DFT results

amorphous phase of Al2O3, reaction Al-O + HCl → Al-Cl + H-O of one molecule with one Al-O bond, at one 1.77 Å bond picked for a low transition state, with the attacked Al bonded to 4 O, and the leaving O to 3 Al at angles of 91° and 138° to the bond, in the product
functional: r²SCAN+rVV10
remark: a learned potential made the glass; other bonds change too; the molecule falls apart with next to no barrier; the attacked bond doesn't fully break
Al–O distance for the scissile bond (attacked to departing atom): 1.85 angstrom
interatomic distance from the attacked Al center to the Cl of the reacting molecule: 2.56 angstrom
d(Cl_molecule–H_transferred): 2.32 angstrom
distance between the leaving-group oxygen and the transferring hydrogen: 0.98 angstrom